First-principles data

Crystal, Space group, Method, Superconducting transition temperature for μ* = 0.10 [K], Superconducting transition temperature for μ* = 0.16 [K]
SrMg₂Pt, Cmcm, PBEsol + spin-orbit coupling, 0.00, 0.00
Pd5Cu4, I4/mmm, r2SCAN meta-GGA, 0.00, 0.00
Ti₃GaC₂, P6₃/mmc, r2SCAN meta-GGA, 0.00, 0.00
CsRu₂As₂, I4/mmm, r2SCAN meta-GGA, 0.00, 0.00
YIrAl₅, P4/mmm, r2SCAN meta-GGA, 0.00, 0.00
Heusler LiNi2Ge, Fm-3m, r2SCAN meta-GGA, 0.30, 0.00
Ti₂SbP, P6₃/mmc, r2SCAN meta-GGA, 0.00, 0.00
Ir₃Si, I4/mcm, r2SCAN meta-GGA, 2.2, 0.68
Nb₆AlTe, Pm3̄, PBEsol + spin-orbit coupling, 25, 19
Y₃Ni₄B₄C₃, I4/mmm, r2SCAN meta-GGA, 0.24, 0.00
SnTaS2, P63/mmc, PBEsol + spin-orbit coupling, 1.6, 0.49
NiAs-type IrSn, -, PBEsol + spin-orbit coupling, 0.29, 0.00
SrAlSi, P6̄m2, r2SCAN meta-GGA, 6.2, 3.5
Sc₃Ru₂Zn, P4/mmm, r2SCAN meta-GGA, 0.29, 0.00
ZrCu₄Ag, F4̄3m, r2SCAN meta-GGA, 1.8, 0.50
MgCu2-type SrAl₂, Fd3̄m, r2SCAN meta-GGA, 1.5, 0.28
YIr₂Si₂, I4/mmm, PBEsol + spin-orbit coupling, 0.20, 0.00
ZrIrSi, Pnma, PBEsol + spin-orbit coupling, 3.4, 1.3
Ag₃BiSe₄, I4̄2m, r2SCAN meta-GGA, 0.94, 0.34
ZrHg₃, Pm3̄m, PBEsol + spin-orbit coupling, 1.3, 0.46
Sc2ZrN3, Immm, r2SCAN meta-GGA, 0.80, 0.00
Nb₂InC MAX phase, P6₃/mmc, r2SCAN meta-GGA, 0.82, 0.00
YNi₂Ge₂, I4/mmm, r2SCAN meta-GGA, 0.93, 0.19
BaSn₃, P6₃/mmc, PBEsol + spin-orbit coupling, 1.8, 0.74
Ca₃Mg₄In₄, Immm, r2SCAN meta-GGA, 0.50, 0.00
Zr₄C₂SbSe, P6̄m2, PBEsol + spin-orbit coupling, 0.44, 0.00
cubic Laves phase CaAl₂, -, r2SCAN meta-GGA, 0.35, 0.00
HfRh₄Zn₂In, P4/mmm, r2SCAN meta-GGA, 0.00, 0.00
Ti5Al2C3, R-3m, r2SCAN meta-GGA, 0.00, 0.00
LaZn₄, Cmcm, r2SCAN meta-GGA, 1.8, 0.65
Zr₃Cu₄Si₄, Immm, r2SCAN meta-GGA, 1.3, 0.32
LaIrGe3, I4mm, PBEsol + spin-orbit coupling, 0.00, 0.00